First-principles data

At the r²SCAN level, O on As's site in zinc-blende GaAs [F-43m] (charge +1, atom: As with 4 Ga at 2.39 to 2.48 Å, 4.5 Å from the defect) shows an As Bader charge q (ground state) of -0.66 e and a defect-induced change in the Bader charge on arsenic of 0.01 e.